N vacancy in the near-interface region of Si₃N₄ on polar-face GaN, 3.3 Å deep in GaN from interface 2, the N-polar (0001̄) face of GaN in contact with Si₃N₄, 4-fold Ga coordinated | HSE06 hybrid DFT (remark: one site in one model; this method missed its lab check) | transition level above valence band of amorphous Si3N4 (+1/0): 2.64 eV | transition level below conduction band of amorphous Si3N4 (+1/0): 1.80 eV | transition level above valence band of GaN (0/-1): 2.98 eV | transition level below conduction band of GaN (0/-1): 0.23 eV | transition level above valence band of amorphous Si3N4 (0/-1): 2.72 eV | transition level below conduction band of amorphous Si3N4 (0/-1): 1.72 eV
HfZrO₄ (Pc, no. 7), Al atom occupying a Zr lattice site, polar orthorhombic phase, Hf and Zr in alternate (001) planes, charge 0, spin 1/2, about C1 symmetry, nucleus: Zr with 7 O at 2.04 to 2.29 Å, 3.68 Å from the atom with the most spin | PBEsol on HSE06 geometries (remark: a lower, rearranged state exists) | quadrupole coupling eQVzz/h of ⁹¹Zr: -19.1 MHz | net spin on the atom (in its Voronoi cell): 0.000 electrons